Simulation summary

r2SCAN+D4 predicts that InTl3Ba4As4 in Cm, No. 8 (remark: doubtful: it includes the strain energy of another functional's geometry) has an enthalpy of formation of -0.89 eV/atom.
MACE-MPA-0 (machine-learned potential) predicts that Y6Sb3Te2Se in C2/m, No. 12 has a G_VRH of 33.25 GPa, a Hill Young's modulus EH of 84.11 GPa, a highest Γ-point phonon frequency of the simulation cell of 168.3 cm⁻¹, a ΔE_mix vs. P4/mmm Y2SbTe and P4/mmm Y2SbSe of -3.490 meV per atom, a Poisson's ratio (Voigt–Reuss–Hill average) of 0.265 and a longitudinal wave speed cL in a polycrystal of 4.185 km/s.
DFT-PBEsol predicts that NiNbSi in Imma, No. 74 has an enthalpy of formation of -0.73 eV/atom.
PET-OMat-S (machine-learned potential) predicts that Al2ScB6 in P6/mmm, No. 191 has an enthalpy of formation of -0.32 eV/atom.
DFT (r2SCAN) gives CoB (cobalt monoboride) in Pnma, No. 62 (+3% shear strain between [001] and [010]) a lowest zone-center optical phonon frequency (negative if imaginary) of 195.6 cm⁻¹.
AM05 predicts that Al8HfZr3 in P3m1, No. 156 has a N(E) within ~0.4 eV of EF of 0.377 states/eV per atom.
hybrid DFT (HSE06) predicts that MgSe (magnesium selenide) in R3m, No. 160 (+3% uniaxial strain along [1-100], other dimensions held) has a calculated Eg of 3.43 eV. Experiment gives unstrained MgSe (zinc blende, F-43m) a band gap of 4.05 eV (300 K).
DFT (r2SCAN) gives BaIrNiAg in R3m an in-plane ρ0 × λ (⊥ c) of 21.11 10⁻¹⁶ Ω m² and a ρ × λ parallel to the c axis of 80.86 10⁻¹⁶ Ω m².